Simulation summary

- zinc oxide, silver-for-zinc substitution, charge 0, spin 1/2, about C3v symmetry, nucleus: Zn with 4 O at 1.95 to 1.98 Å, 3.23 Å from the atom with the most spin, mean of 3 alike: DD-PBE0 on HSE06 geometries (remark: the isotropic part lacks core polarization) isotropic ⁶⁷Zn hyperfine coupling a -2.97 MHz, axial ⁶⁷Zn hyperfine coupling b (A∥ = a + 2b) 0.59 MHz
- monoclinic IGZO (#10), antisite zinc on the gallium sublattice, Ga and Zn ordered in rows, charge +1, spin 1, about Cs symmetry, nucleus: Zn with 5 O at 1.93 to 2.18 Å, part of the defect, 2.07 Å from the atom with the most spin: DFT-HSE06 (remark: the isotropic part lacks core polarization) isotropic ⁶⁷Zn hyperfine coupling a -13.2 MHz, axial ⁶⁷Zn hyperfine coupling b (A∥ = a + 2b) 0.48 MHz